Calculations on the (010) surface of Ag<sub>2</sub>GeTe<sub>3</sub> (space group No. 9) (Te-terminated, with GeTe beneath, from the bulk band edges) with r²SCAN+rVV10 yield an ionization energy of 5.05 eV.

Calculations on the (001) surface of BaCF (space group No. 12) (F-terminated, with Ba beneath, from the bulk band edges) with r²SCAN yield an ionization energy of 4.78 eV.

With r²SCAN+rVV10, we obtain for the (010) surface of K<sub>3</sub>DyAs<sub>2</sub>S<sub>8</sub> (space group No. 15) (terminated by half a layer of K, with KS<sub>2</sub> beneath, from the bulk band edges) (remark: 4f levels left out) an ionization energy of 4.78 eV.

With r²SCAN+rVV10, we obtain for the (100) surface of CsOH·3H<sub>2</sub>O (space group No. 14) (terminated by 2 H, with 2 O beneath, from the bulk band edges) an ionization energy of 6.55 eV.

With r²SCAN, we obtain for the (010) surface of SrCrO<sub>4</sub> (space group No. 14) (terminated by half a layer of O, with O, SrCrO, O, O, SrCrO, O, 2 O and O beneath, from the bulk band edges) an ionization energy of 7.58 eV.

With r²SCAN, we obtain for the (101) surface of AgGaSeS (space group No. 24) (Se-terminated, with Ga beneath, from the bulk band edges) an ionization energy of 5.91 eV.

With HSE, we obtain for the (112) surface of Sr3SiO5 (space group I4/mcm) (ending in half a plane of Sr over O, from the bulk band edges) an ionization energy of 3.34 eV.

With r²SCAN, we obtain for the (110) surface of Ni<sub>5</sub>O<sub>6</sub> (space group No. 12) (O-terminated, with Ni beneath, from the bulk band edges) an ionization energy of 5.53 eV.

Calculations on the (010) surface of SnO(SO<sub>4</sub>) (space group No. 15) (terminated by 2 O, with S, 2 O, O and 2 Sn beneath, from the bulk band edges) with HSE yield an ionization energy of 12.15 eV.

With HSE, we obtain for the (20-1) surface of Cu6Zn3Sn3Se4S8 (space group Cm) (ending in Zn3Sn3S6 over Cu6Se4S2, from the bulk band edges) an ionization energy of 5.49 eV.

Calculations on the (110) surface of AgInCr<sub>4</sub>Se<sub>8</sub> (space group No. 216) (terminated by half a layer of Se, with Cr beneath, from the bulk band edges) with HSE yield an ionization energy of 5.54 eV.

With r²SCAN, we obtain for the (11-20) surface of Zn<sub>2</sub>Sc<sub>2</sub>O<sub>5</sub> (space group No. 160) (Zn<sub>2</sub>Sc<sub>2</sub>O<sub>5</sub>-terminated, with Zn<sub>2</sub>Sc<sub>2</sub>O<sub>5</sub> beneath, from the bulk band edges) an ionization energy of 5.35 eV.